Formula, Symmetry, Case, Method, Remark, Result
Cs2Au5In8 intermetallic, No. 156, -, r2SCAN, -, shear modulus of elasticity 14 GPa; Young's modulus 36 GPa
C15 Laves phase BaPd2, -, -, r2SCAN+rVV10, -, shear modulus of elasticity 30 GPa; Young's modulus 80 GPa
CuCdBe2AlTe5, P1, -, r2SCAN+rVV10, -, crystallographic density Dx 5.41 g cm⁻³; ΔE vs. competing phases 24 meV atom⁻¹; cohesive energy (E_coh) 3.37 eV/atom
Nb12AlSnSb2, Fm-3, -, r2SCAN, -, E_form -0.3 eV/atom
GeSbSe3, No. 148, -, HSE06+D3, -, net magnetic moment μ 0.0 μ_B/atom
Lu5Zr2TiN8, C2/m, -, PBEsol, -, calculated bandgap energy 0.0 eV
kesterite Cu2ZnSiS4, I-4, (101) surface, r2SCAN, -, surface formation energy 0.5 J m-2
zinc indium tin oxide (ZnIn22SnO32), No. 160, -, r2SCAN+rVV10, -, average volume per atom 14 Å³ per atom
ZnSb2O6, No. 136, temperature: 300, "Boltzmann equation in PET-MAD, on a structure that the potential relaxed and DFT didn't", -, "mean lattice thermal conductivity κL at 300 K (BTE, machine learning potential) 18.13 W/(m·K); phonon thermal conductivity in the direction of highest conductivity at 300 K from Boltzmann transport calculations with an ML potential 18.17 W/(m·K); κL along the lowest-κ direction at 300 K (MLIP, BTE) 18.05 W/(m·K); ratio of maximum to minimum directional lattice thermal conductivity at 300 K from the Boltzmann transport equation with a machine learning interatomic potential 1.01; average isotopically pure lattice thermal conductivity at 300 K (BTE, machine-learning potential) 18.54 W/(m·K); phonon ⟨Γ/ω⟩ at 300 K (MLIP, BTE) 1.09 %"
radium lead titanium oxide (Ra2PbTiO6), No. 194, -, r2SCAN, -, average volume per atom 15 Å³ per atom
K6Mg3As4S14, I213, -, HSE06, -, E_form -0.9 eV/atom
ZrRuSi, P-62m, -, r2SCAN, -, E_form -1.0 eV/atom
silver bromide (Ag3Br), No. 51, -, rev-vdW-DF2, -, E_form -0.1 eV/atom
HfPo2O6, Immm, -, HSE06, without LO-TO splitting, highest phonon wavenumber at q = 0 (without LO–TO splitting) 605 cm^-1
SnSiSe4, No. 121, -, G₀W₀@r2SCAN (with r2SCAN's spin-orbit coupling added), -, calculated smallest direct gap from G0W0 with spin-orbit coupling 1.63 eV; calculated energy difference between the lowest direct and fundamental quasiparticle gaps (G₀W₀ including spin–orbit coupling) 0.15 eV
titanium beryllium carbide (Ti4Be2C5), No. 164, -, anisotropic Eliashberg theory in r2SCAN, -, r2SCAN superconducting critical temperature from the anisotropic Eliashberg equations 0.0 K